DFT results

rev-vdW-DF2 predicts that PdCoGe2Si2 (R-3m, rhombohedral) has a density of states within about 0.2 eV of the Fermi level of 0.307 states/eV per atom.
PBEsol gives AuBaGe3 (I4mm, tetragonal) (remark: without LO-TO splitting) a top optical phonon of 202 cm⁻¹.
HSE06 predicts that NiFeP (P-62m, hexagonal) (+1.8% shear strain between [11-20] and [0001]) has a net moment of 0.99 μB per atom.
r²SCAN gives CdTaHf (P4/nmm, tetragonal) (on the lattice of HfTaAg) a resistivity from phonons at 300 K (in the basal plane) of 29.66 μΩ cm, a resistivity from phonons at 300 K (along c) of 78.11 μΩ cm, an electron-phonon coupling constant λ of 0.572 and an electrons' mean free path at 300 K of 4.428 nm.